Simulation summary

formula; system; functional; remark; F 1s BE shift from the 5-atom average of F bonded to Ta in gas-phase TaF5 [eV]; initial-state contribution to the F 1s XPS shift relative to F bonded to Ta in the isolated TaF5 molecule, averaged over 5 such atoms [eV]; screening contribution to the F 1s CLS with respect to F bonded to Ta in TaF5(g), averaged over 5 such reference atoms [eV]
hydroxylated monoclinic HfO2(-111), with 2.3 terminal OH and 2.3 bridging OH per nm²; "F atom (bonded to Ta, and to Hf of the surface; F-Ta 2.05 Å, F-surface Hf 2.13 Å) of intact adsorbed TaF5, coverage 0.76 per nm²"; r2SCAN ΔSCF on r2SCAN+rVV10 geometries; "not checked against measurements; partly dissociated, with a bond stretched by over 18%; a bond of the surface opens"; -2.30; -0.85; -1.45